First-principles data

Compound & Symmetry & Case & Functional & Remark & Maximum zone-center phonon frequency (no LO-TO splitting) [cm^-1] \\
\hline
In$_{4}$PAs$_{2}$Sb & #6 & - & PBE & without LO-TO splitting & 281 \\
Sr2H3I & P-3m1 & +1% uniaxial strain along [1-100] & PBE & without LO-TO splitting & 919 \\
W$_{2}$Ta & #69 & on the lattice of W2Mo & PBEsol & without LO-TO splitting & 209 \\
HfSSe & #10 & +1% uniaxial strain along [001] & PBE+D3(BJ) & without LO-TO splitting & 310 \\
InGaPAs & #156 & -2.4% biaxial strain in the (0001) plane & GFN1-xTB (tight binding) & without LO-TO splitting & 337 \\
L10 CuNi & P4/mmm & +1% uniaxial strain along [100] & PET-MAD-S 1.6 (machine-learned potential) & without LO-TO splitting & 290 \\
InAlPSb & #160 & - & PBEsol & without LO-TO splitting & 410 \\
TiCoCu$_{2}$Al$_{8}$ & #89 & - & SevenNet-0 (machine-learned potential) & without LO-TO splitting & 315 \\
PbSrTi2O6 & Amm2 & on the lattice of BaSrTi2O6 & PBEsol & without LO-TO splitting & 699 \\
TaMoC$_{2}$ & #123 & - & PET-OMat-S (machine-learned potential) & without LO-TO splitting & 563 \\
L10 TiGa & P4/mmm & -1.2% uniaxial strain along [001] & PBEsol & without LO-TO splitting & 276 \\
orthorhombic InS6Sr2V & Pmm2, #25 & - & PBEsol & without LO-TO splitting & 450 \\